DFT results

Q: What does ωB97M-V//ωB97X-D3(BJ) give for gaseous SiH(OMe) (name: hydrido(methoxo)silicon)?
A: The Si(3p) character of the attached electron's orbital at the anion's equilibrium geometry is 88 %, the O(2p) character of the attached electron's orbital at the anion's equilibrium geometry is 6 %, the residual weight of the relaxed anion's extra-electron orbital after projecting out the occupied free-atom shells is 4 % and the root-mean-square (RMS) radius of the orbital occupied by the extra electron in the geometry-optimized anion is 2.3 Å.

Task: estimate the ωB97M-V//ωB97X-D3(BJ) result for gaseous SiI (name: iodosilylidyne radical).
Answer: Si(3p) character of the attached electron's orbital at the anion's equilibrium geometry 90 %, I(5p) character of the attached electron's orbital at the anion's equilibrium geometry 9 % and root-mean-square (RMS) radius of the orbital occupied by the extra electron in the geometry-optimized anion 2.0 Å

Q: What does ωB97M-V//ωB97X-D3(BJ) give for gaseous Si(OEt)3 (name: triethoxosilicon)?
A: The Si(3p) character of the attached electron's orbital at the anion's equilibrium geometry is 39 %, the Si(3s) character of the attached electron's orbital at the anion's equilibrium geometry is 30 %, the O(2p) character of the attached electron's orbital at the anion's equilibrium geometry is 20 %, the C(2p) character of the attached electron's orbital at the anion's equilibrium geometry is 4 % and the root-mean-square (RMS) radius of the orbital occupied by the extra electron in the geometry-optimized anion is 1.8 Å.

Q: What does ωB97M-V//ωB97X-D3(BJ) give for gaseous SiF(NCO) (name: fluoro(isocyanato)silicon)?
A: The Si(3p) character of the attached electron's orbital at the anion's equilibrium geometry is 86 %, the F(2p) character of the attached electron's orbital at the anion's equilibrium geometry is 5 % and the root-mean-square (RMS) radius of the orbital occupied by the extra electron in the geometry-optimized anion is 2.2 Å.

Task: estimate the ωB97M-V//ωB97X-D3(BJ) result for gaseous SiI(NMe2)3 (name: tris(dimethylamino)iodosilane) (remark: the ion is at best metastable).
Answer: Si(3p) character of the attached electron's orbital at the anion's equilibrium geometry 32 %, I(5p) character of the attached electron's orbital at the anion's equilibrium geometry 21 %, Si(3s) character of the attached electron's orbital at the anion's equilibrium geometry 19 %, N(2p) character of the attached electron's orbital at the anion's equilibrium geometry 14 % and root-mean-square (RMS) radius of the orbital occupied by the extra electron in the geometry-optimized anion 2.3 Å

Task: estimate the ωB97M-V//ωB97X-D3(BJ) result for gaseous SiCl(NH2) (name: amidochlorosilicon).
Answer: Si(3p) character of the attached electron's orbital at the anion's equilibrium geometry 90 %, Cl(3p) character of the attached electron's orbital at the anion's equilibrium geometry 6 % and root-mean-square (RMS) radius of the orbital occupied by the extra electron in the geometry-optimized anion 2.0 Å